DFT results

Task: estimate the WC result for trigonal Al2 La1 Si2 [P-3m1].
Answer: formation energy -0.43 eV per atom

Task: estimate the HSE06 result for wolframite-type ScTaO4 [P2/c] (+1.2% uniaxial strain along [010]).
Answer: calculated band gap 5.77 eV

Q: What does PBEsol give for rhombohedral Cd1 La1 S1 Sb1 [R-3m] (on the lattice of LaZnSbS)?
A: The calculated smallest direct gap is 0.723 eV.

Task: estimate the LDA result for monoclinic Al4 Cu1 Ru1 [C2/m].
Answer: volume 13.5 Å³ per atom

Task: estimate the r2SCAN+D3(BJ) result for tetragonal F2 O2 Te1 [P4/mmm].
Answer: volume 17.7 Å³ per atom

Task: estimate the r²SCAN result for orthorhombic Ga2 O8 Sb1 Ta1 [Cmmm].
Answer: hole mass (harmonic mean over directions) 1.591 m_e

Q: What does HSE12 give for La2Si2O7 [C2/m] (on the lattice of Gd2Si2O7)?
A: The calculated band gap is 7.01 eV.

Task: estimate the LDA result for tetragonal As8 Ge5 Zr1 [I-4].
Answer: density of states within about 0.4 eV of the Fermi level 0.360 states/eV per atom

Task: estimate the r2SCAN+D3(BJ) result for In3B2AsSb4 [Imm2].
Answer: formation energy 0.22 eV per atom

Q: What does LAK give for trigonal C6 Nb2 Si3 W1 [P3m1]?
A: The volume is 12.3 Å³ per atom.

Q: What does DD-RSH-CAM give for XeC2O4F2 [C2/m] (at 6 GPa)?
A: The calculated band gap is 7.02 eV.

Task: estimate the HSE06 result for tetragonal Cd3 Fe1 Lu4 [P4/mmm].
Answer: density of states within about 0.2 eV of the Fermi level 0.458 states/eV per atom

Q: What does PBEsol give for monoclinic Mo1 Ru6 [C2/m] (-0.8% biaxial strain in the (001) plane)?
A: The density of states within about 0.2 eV of the Fermi level is 1.044 states/eV per atom, the energy relative to the unstrained cell is 3.356 meV/atom and the mean in-plane stress, positive in tension is -4.612 GPa.

Task: estimate the HISS result for cubic Ba4 Pt1 [Pm-3m] (+1.5% biaxial strain in the (001) plane, other dimensions held).
Answer: density of states within about 0.2 eV of the Fermi level 0.739 states/eV per atom, energy relative to the unstrained cell 2.715 meV/atom and mean in-plane stress, positive in tension 0.568 GPa

Task: estimate the SevenNet-0 (machine-learned potential) result for monoclinic Co2 N1 Zr8 [C2/m].
Answer: lowest optical phonon at the zone centre (negative if imaginary) 47.66 cm⁻¹

Task: estimate the r2SCAN+rVV10 result for trigonal Mo1 Se10 Sn2 Zr2 [P3m1].
Answer: calculated band gap 0.00 eV